monoclinic HfO2 [P2_1/c], interstitial N (N(i)), with the pure elements as reservoirs by r²SCAN with HSE06 band edges (remark: a lower state may be missing; not checked against measurements) -> defect formation energy E^f for a mid-gap Fermi level 4.43 eV, equilibrium charge state for a mid-gap Fermi level -1 e
amorphous SiO2 bearing 4.1 silicon-bound CH3 groups per square nanometer, O atom (in O2; bonded to O, and to C of the surface) of reacted O3 (split into CH3O (with CH3 from the slab, with no bond to the surface) and O2 (on C and Si)), coverage 0.69 per nm² by r²SCAN on r²SCAN+rVV10 geometries (remark: one small patch, and a learned potential made the glass; other products may be lower; less sure, as electrons probably drifted into a level that the hole pulls down) -> q_Bader(O) with the core hole (hole charge included) -0.31 e, Bader electrons gained by the adsorbate upon core-hole creation (overestimates the charge transfer) 0.34